{"formula": "interstitial H atom close to the interface of amorphous HfO2 with single-layer WSe2", "case": "0.4 Å on the monolayer WSe2 side of interface 2, bonded to 1 oxygen at charge +1 but to 2 hafnium at charge -1", "xc": "HSE06+D3(BJ)", "remark": "one site in one model; this method missed its lab check", "isotropic W-183 hyperfine coupling of the atom with the most spin (charge state 0) [MHz]": 36.1}